Computed values

When H2 on the chlorinated monoclinic HfO2(-111) slab, terminal Cl at 2.3 nm⁻² and bridging Cl at 6.9 nm⁻² (intact molecule, surface coverage 0.76 nm^-2) is calculated with r²SCAN+rVV10, the d_min(H_ads···Cl_surf), nonbonded is 3.20 Å and the maximum adsorption-induced H–H bond length change is 0.003 Å.
When the reaction C3H9Si* + H2O → C3H10OSi + H* at a full inhibitor layer of (dimethylamino)trimethylsilane (bound by SiMe3(NMe2) + H* → SiC3H9* + C2H7N; 3.4 per nm²) on OH-terminated amorphous TiO2 (4.1 OH nm⁻²) (surface cell area 1.46 nm², p = 10 Pa) is calculated with transition-state theory on ωB97M-V//r²SCAN+rVV10 (remark: r2SCAN+rVV10 missed its lab check on layers' densities and losses; one patch of a glass that a learned potential made; with estimated vibrations), the log10(k/s⁻¹) from the adsorbed state at 250 °C is -0.8.
When H atom transfer from adsorbed CH2 to the Si-terminated (112) surface of tetragonal MoSi2, leaving CH* is calculated with optB88-vdW//rev-vdW-DF2 (remark: not checked against measurements; the surface itself rearranges), the reaction energy with each species adsorbed separately is -0.34 eV.
When the gas-phase dissociative ionization e⁻ + MgMe → Mg⁺ + CH3 + 2 e⁻ is calculated with ωB97M-V//ωB97X-D3(BJ) (remark: not checked against measurements), the 0 K thermochemical threshold energy is 8.61 eV.
When ligand substitution in water (C3H2O4²⁻ + [Y(H2O)8]³⁺ ⇌ [Y(C3H2O4)(H2O)5]⁺ + 3 H2O) (ligand, in any protonation state: malonate) is calculated with PBE0-D3(BJ)/SMD//B3LYP-D4 with 12 explicit outer waters (remark: the same calculation in ωB97M-V/SMD missed its lab check; the method's mean absolute error on like measurements is 2.2 log units), the log10 of the stability constant at 25 °C is 11.6.
When the reactant complex of the gas-phase reaction CoCp(CO) + B(OH)(OSiH3)2 → CoH(OB(OSiH3)2)Cp(CO) (triplet; second reactant: a molecular model of boron's hydroxyl; surface modeled: silica) is calculated with ωB97X-D3(BJ), the length of the H–O bond that is cleaved in the reaction is 0.96 Å, the Mayer bond order of the reaction's scissile H–O bond is 0.90, the separation of the cobalt and hydrogen atoms between which the reaction forms a bond is 4.80 Å, the MBO(Co–H) for the bond formed during the reaction is 0.00, the separation of the cobalt and oxygen atoms between which the reaction forms a bond is 4.18 Å and the MBO(Co–O) for the bond formed during the reaction is 0.00.
When an O atom (bonded to 2 In and 1 Zn; 2.75 Å from the defect) at interstitial H (charge -1; as H on metal; nearest metals In at 1.8 Å, In at 2.1 Å, In at 2.9 Å, In at 2.9 Å and In at 3.2 Å) in amorphous InGaZnO_x (In/Ga/Zn molar ratio 10/1/1) is calculated with r2SCAN (remark: such values missed their lab check; a learned potential made the glass; usually not the lowest form at this charge), the ¹⁷O quadrupole coupling constant (C_Q) is 4.59 MHz and the EFG asymmetry parameter η is 0.70.
We ran LAK on r²SCAN geometries on an O atom (bonded to 1 Ga and 2 Zn; 3.98 Å from the defect) at an O vacancy holding two H (charge +2; as one H on metal and a hydroxyl; the missing O was bonded to 1 Ga and 2 Zn; nearest metals Ga at 2.1 Å, Zn at 2.2 Å, Zn at 2.5 Å, Zn at 3.3 Å and Ga at 3.9 Å) in a-InGaZnO4 at a low density of 5.53 g/cm³ (remark: such values missed their lab check; a learned potential made the glass; the sign means little, as η is near 1) and found that its ¹⁷O quadrupole coupling constant (C_Q) is 4.47 MHz.
When an O vacancy at the 180° domain wall on (100) in polar orthorhombic (Pca2₁) Hf0.5Zr0.5O2 (one defect of charge 0 per 51 Å² of wall, located at (0.25, 0.25, 0.25) of the non-polar parent cell, 4-coordinate oxygen site, cation species alternating plane by plane along c, tetragonal pattern conserved, polar layers in registry) is calculated with PBEsol on r²SCAN+rVV10 geometries (remark: not checked against measurements; the fixed cell favours places midway through a step), the Eb to the domain wall (positive if attractive) is 0.002 eV.
We ran r²SCAN + Landauer transport on phosphorus at the symmetric [1-10] tilt boundary Σ3 (112) of fcc iridium (interstitial site, solute coverage 2.76 atoms/nm²) (remark: this method missed its lab check on pure metals' clean boundaries; may not be converged) and found that its impurity-induced excess boundary resistance (resistance × area) is -0.111 fΩ m², its specific resistance is 0.463 fΩ m², its R̄ is 48.1 % and its Landauer conductance divided by cross-sectional area is 1.038 ×10¹⁵ S/m².
We ran detailed balance with unit sticking on r²SCAN+rVV10//rev-vdW-DF2 on SiCl3N(C(CH3)(NCH(CH3)2))(CH(CH3)2) on a NiSi(111) surface with Ni and Si atoms in its terminating layer (remark: the same calculation in rev-vdW-DF2 missed its lab check on binding energies; a lower, chelated state may have been missed) and found that its log10(k_des/s⁻¹) at 200 °C is 7.3, its log10(k_des/s⁻¹) at 300 °C is 9.5 and its log10(k_des/s⁻¹) at 400 °C is 11.0.
When a Zn atom (bonded to 4 O; 3.58 Å from the defect) at an O vacancy (charge +2; the missing O was bonded to 3 In and 1 Zn; nearest metals In at 2.3 Å, Zn at 2.5 Å, In at 2.7 Å, In at 3.2 Å and In at 3.3 Å) in In-Zn-O in the amorphous phase (In:Zn at. ratio 1:2) is calculated with HSE06 on r²SCAN geometries (remark: such values missed their lab check; a learned potential made the glass; the sign means little, as η is near 1), the ⁶⁷Zn C_Q is -25.0 MHz.
We ran r²SCAN+rVV10 on the band of the wag of CH2 bonded to C and N (mixed with the umbrella of CH3 bonded to C; 3 modes per cell) at the reacting site after the step Hf(NEtMe)4 → Hf(NEtMe)3* + NEtMe* on bare buckled-dimer Si(100)-p(2×2) surface (A_cell = 1.2 nm²) (remark: the product may have lower forms) and found that its contribution of the assigned motion to the band is 62 %.
We ran r2SCAN on an O vacancy near the interface of amorphous Al2O3 on β-Ga2O3(-201) (0.7 Å into the amorphous Al2O3 from interface 2, total charge +1, reaction: H in the O vacancy → the vacancy + H on a nearby anion) (remark: one path at one site in one model; the end is hardly a minimum; the products have a lower arrangement; not checked against measurements) and found that its reverse reaction barrier is 0.00 eV and its reaction energy ΔEr (EFS − EIS) is 2.45 eV.
We ran optB88-vdW//rev-vdW-DF2 on the reaction Si3H8* + I* → SiH3SiH2SiH2* + HI* on Sc/Si-terminated ScSi(010) (axes c < a < b) (remark: not checked against measurements; the program warned about an electronic state) and found that its reaction energy with each species adsorbed separately is 2.14 eV.
We ran optB88-vdW//rev-vdW-DF2 on the reaction Rh(cod)(Cp)* + O* → Rh(cyclo[CCHCHCHCH])(cod)* + OH* on Rh(111) (cod: 1,5-cyclooctadiene) (remark: this method puts whole depositions too far uphill) and found that its reaction energy with each species adsorbed separately is -1.66 eV.